| Compound | Symmetry | Case | Functional | Remark | Result | experimental value |
|---|---|---|---|---|---|---|
| CsKScBiSe4 | P2/m | - | r2SCAN | - | formation energy -1.38 eV atom⁻¹ | - |
| CuIn4Sb4S | R3m, rhombohedral | - | r2SCAN | - | volume 31.5 A^3/atom | - |
| Heusler ZrPd2Al | Fm-3m, cubic | ε_biax = +1% in the (001) plane | MACE-MPA-0 (machine-learned potential) | - | volume 17.0 A^3/atom | - |
| La5Al | Cmmm, orthorhombic | - | PBEsol | doubtful | electron-phonon coupling strength λ 1.514; mean free path of electrons at 300 K 1.185 nm | - |
| Mg2Zn2SnPbO8 | C2/m, monoclinic | - | r2SCAN | - | mass density 6.358 g/cm^3; average nearest-neighbor distance 2.028 angstrom; lattice parameter along the a axis 10.69 angstrom; lattice constant b 6.060 angstrom; c-axis lattice parameter 6.330 angstrom; lattice angle β of the conventional cell 126.2 deg | - |
| Gd2MnFe2 | Immm, orthorhombic | - | v2-sregTM | doubtful: the cells may be in different spin or electronic states, so their differences needn't come from the stated change | density of states within about 0.2 eV of the Fermi energy 1.167 states/eV per atom; electron spin polarization in an energy window around E_F 8.44 %; highest spin moment of any atom 7.031 Bohr magnetons | - |
| CaPbCdO2ICl | Cm | - | PBEsol | - | formation energy -1.62 eV atom⁻¹ | - |
| NaO2Cl | C2/c, monoclinic | - | LDA | doubtful: it includes the strain energy of another functional's geometry | formation energy -0.93 eV atom⁻¹ | formation enthalpy -307.02 kJ/mol (298 K) |
| TiTaMo2 | Pmmm, orthorhombic | - | r2SCAN+SOC | - | computed E_gap 0.00 eV | - |
| CoAu3 | P4/mmm | - | SCAN+rVV10 | not the ground state; doubtful: it includes the strain energy of another functional's geometry | formation energy 0.02 eV atom⁻¹ | - |
| Ti2Rh | I4/mmm | -1% biaxial strain in the (100) plane | PBEsol | without LO-TO splitting | highest phonon wavenumber at q = 0 (without LO–TO splitting) 351 cm-1 | - |
| CrCo2Al | Fm-3m | +2% biaxial strain in the (001) plane, other dimensions held | HSE06 | doubtful | lowest optical phonon frequency at Γ (imaginary shown as negative) -327.5 cm-1 | - |
| MgSi2 | R-3m, rhombohedral | - | PET-OMAD-S (machine-learned potential) | - | formation energy -0.03 eV atom⁻¹ | - |
| KNaS | P4/nmm, tetragonal | - | revPBE0 | without LO-TO splitting | highest phonon wavenumber at q = 0 (without LO–TO splitting) 204 cm-1 | - |
| Cs2ScLuS4 | P-3m1, trigonal | - | r2SCAN+D3(BJ)-ATM | - | formation energy -2.12 eV atom⁻¹ | - |
| Rb2CdF2Cl2 | I4/mmm, tetragonal | under 3 GPa | r2SCAN | - | computed smallest valence-to-conduction band gap at the same k-point 4.878 eV | - |